Calculated properties

According to transition-state theory on rev-vdW-DF2//r²SCAN+rVV10, the reaction O-[C3H9Si]* + Ru(EtCp)2 → O-Ru(EtCp)* + [C3H9Si]EtCp (Ru(EtCp)2 = bis(ethylcyclopentadienyl)ruthenium) at a full inhibitor layer of (dimethylamino)trimethylsilane (bound by SiMe3(NMe2) + H* → SiC3H9* + C2H7N; 2.5 per nm²) on low-cristobalite SiO2(101) carrying 4.9 single (non-geminal) silanols per nm² (10 Pa gas pressure, 1.63 nm² cell) (remark: not checked against measurements; from a constrained structure, not a true saddle; the final products' energy is unknown; with estimated vibrations) has a lg(r_net / s⁻¹) per site, competing pathways excluded, T = 150 °C of -59.7, a lg(r_net / s⁻¹) per site, competing pathways excluded, T = 250 °C of -48.9 and a lg(r_net / s⁻¹) per site, competing pathways excluded, T = 350 °C of -41.6.

At the transition-state theory on optB88-vdW//r²SCAN+rVV10 level, the reaction Ru(tmm)(CO)3 → C7H5O3Ru* + H* (by C-H scission; Ru(tmm)(CO)3 = tricarbonyl(trimethylenemethane)ruthenium) at a full inhibitor layer of CF3COOH (bound by CF3COOH → C2O2F3* + ½ H2; 6.3 per nm²) on bare Ru(0001) (1.57 nm² cell, gas at 10 Pa) (remark: not checked against measurements; a surface atom is drawn up, over an unknown barrier; from a constrained structure, not a true saddle; the final products' energy is unknown; the inhibitors move aside, over an unknown barrier; with estimated vibrations) shows a lg(r_net / s⁻¹) per site, competing pathways excluded, T = 150 °C of -77.6, a lg(r_net / s⁻¹) per site, competing pathways excluded, T = 250 °C of -63.0 and a lg(r_net / s⁻¹) per site, competing pathways excluded, T = 350 °C of -53.1.

According to transition-state theory on optB88-vdW//r²SCAN+rVV10, the reaction N-H* + RuCpEt(CO)2 → N-RuEt(CO)2* + CpH (RuCpEt(CO)2 = dicarbonyl(cyclopentadienyl)(ethyl)ruthenium) at a full inhibitor layer of acetylacetone (enol) (bound by Hacac + NH2* → C5H7O2* + NH3; 3.4 per nm²) on NH2/NH-terminated amorphous Si3N4 (4.3 NH2/nm², 4.3 NH/nm²) (10 Pa gas pressure, 1.16 nm² cell) (remark: not checked against measurements; from a constrained structure, not a true saddle; its edge-sharing tetrahedra may be unusually reactive; one patch of a glass that a learned potential made; the final products' energy is unknown; the slab has a lower form; with estimated vibrations) has a lg(r_net / s⁻¹) per site, competing pathways excluded, T = 150 °C of -58.1, a lg(r_net / s⁻¹) per site, competing pathways excluded, T = 250 °C of -47.4 and a lg(r_net / s⁻¹) per site, competing pathways excluded, T = 350 °C of -40.0.

According to transition-state theory on optB88-vdW//r²SCAN+rVV10, the reaction pyrrole → C4H4N* + H* (by C-H scission, on the surface's metal atoms) on TiN (100), bare (10 Pa gas pressure, 1.16 nm² cell) (remark: r2SCAN+rVV10 missed its lab check on sticking probabilities; assumes that the H is carried off; with estimated vibrations) has a lg(r_net / s⁻¹) per site, competing pathways excluded, T = 150 °C of -9.3, a lg(r_net / s⁻¹) per site, competing pathways excluded, T = 250 °C of -7.4, a lg(r_net / s⁻¹) per site, competing pathways excluded, T = 350 °C of -6.0 and a lg(r_net / s⁻¹) per site, competing pathways excluded, T = 450 °C of -5.0.

At the transition-state theory on r²SCAN+rVV10 level, the reaction [C6H6N]* + HfI4 → I* + [C6H6N]HfI3 at a full inhibitor layer of aniline (bound by aniline + OH* → C6H6N* + H2O; 4.2 per nm²), less one molecule per cell, on a-HfO2 slab with 6.7 surface OH per nm² (10 Pa gas pressure, 1.19 nm² cell) (remark: not checked against measurements; from a constrained structure, not a true saddle; in the adsorbed product the ligand only bridges to the surface; one patch of a glass that a learned potential made; the constraint may raise the top; with estimated vibrations) shows a lg(r_net / s⁻¹) per site, competing pathways excluded, T = 150 °C of -3.8, a lg(r_net / s⁻¹) per site, competing pathways excluded, T = 250 °C of -3.5 and a lg(r_net / s⁻¹) per site, competing pathways excluded, T = 350 °C of -3.2.

According to transition-state theory on ωB97M-V//r²SCAN+rVV10, the reaction AsH3 → AsH2* + H* on a-Al2O3 slab with 7.2 surface OH per nm² (10 Pa gas pressure, 1.11 nm² cell) (remark: r2SCAN+rVV10 missed its lab check on sticking probabilities; one patch of a glass that a learned potential made; the product can fall back, so it assumes a further step that takes 1 s; the slab has a lower form; with estimated vibrations) has a lg(r_net / s⁻¹) per site, competing pathways excluded, T = 150 °C of -29.0, a lg(r_net / s⁻¹) per site, competing pathways excluded, T = 250 °C of -25.6, a lg(r_net / s⁻¹) per site, competing pathways excluded, T = 350 °C of -23.2 and a lg(r_net / s⁻¹) per site, competing pathways excluded, T = 450 °C of -21.5.

According to transition-state theory on optB88-vdW//r²SCAN+rVV10, the reaction Hf(NMe2)4 → C8H23HfN4* + H* (by C-H scission; Hf(NMe2)4 = tetrakis(dimethylamido)hafnium) at a full inhibitor layer of ethanol (bound by EtOH → C2H5O* + ½ H2; 6.7 per nm²) on bare W(110) (1.48 nm² cell, gas at 10 Pa) (remark: not checked against measurements; a product has no bond to the surface, and might desorb; an unconfirmed saddle; assumes that the H is carried off; its electronic state is in doubt; the inhibitors move aside, over an unknown barrier; with estimated vibrations) has a lg(r_net / s⁻¹) per site, competing pathways excluded, T = 150 °C of -22.8, a lg(r_net / s⁻¹) per site, competing pathways excluded, T = 250 °C of -19.7 and a lg(r_net / s⁻¹) per site, competing pathways excluded, T = 350 °C of -17.6.

At the transition-state theory on rev-vdW-DF2//r²SCAN+rVV10 level, the reaction Ru(dmbd)(CO)3 → Ru(dmbd)(CO)2* + CO* (Ru(dmbd)(CO)3 = tricarbonyl(2,3-dimethylbutadiene)ruthenium) at a full inhibitor layer of butylphosphonic acid (bound by BuPO3H2 → PC4H10O3* + ½ H2; 5.4 per nm²) on pristine Cu(111) (10 Pa gas pressure, 1.48 nm² cell) (remark: not checked against measurements; a surface atom is drawn up, over an unknown barrier; from a constrained structure, not a true saddle; the final products' energy is unknown; the inhibitors move aside, over an unknown barrier; with estimated vibrations) shows a lg(r_net / s⁻¹) per site, competing pathways excluded, T = 150 °C of -46.9, a lg(r_net / s⁻¹) per site, competing pathways excluded, T = 250 °C of -38.6 and a lg(r_net / s⁻¹) per site, competing pathways excluded, T = 350 °C of -33.0.